ZrCu2Cd [Fm-3m] by r2SCAN, from the optical spectrum => free-carrier plasma frequency ω$_p$ 4.33 eV
Ba$_3$Co(CN)$_3$ [P6$_3$/m], temperature: 300 by Boltzmann equation in PET-OMat, on a structure that the potential relaxed and DFT didn't => average lattice thermal conductivity at 300 K from the Boltzmann transport equation with a machine-learned potential 2.23 W/(m·K), largest principal value of the lattice thermal conductivity tensor at 300 K (machine learning interatomic potential, phonon BTE) 3.39 W/(m·K), κ$_L$ along the lowest-κ direction at 300 K (MLIP, BTE) 1.65 W/(m·K), highest-to-lowest directional ratio of lattice thermal conductivity κ$_l$ at 300 K obtained by solving the BTE with a machine learning potential (MLP) 2.05, Tr(κ$_L$)/3 of the isotope-pure crystal at 300 K from the phonon Boltzmann equation with an ML interatomic potential 2.24 W/(m·K), avg. phonon linewidth/frequency (300 K, BTE, ML potential) 4.3 %
clinopyroxene CaMgGe$_2$O$_6$ by r2SCAN => electron band mass 0.41 m0
Sb2S6O21 [P-1] by a symmetry test for polarity (on r2SCAN+rVV10's structure) => intrinsic coercive field 0.0 MV/cm, ideal switching-to-depolarizing field ratio E$_{sw}$/E$_{dep}$ (E$_{dep}$ = P/ε_0) 0.0 %, polar well depth as a percentage of the barrier height 0.0 %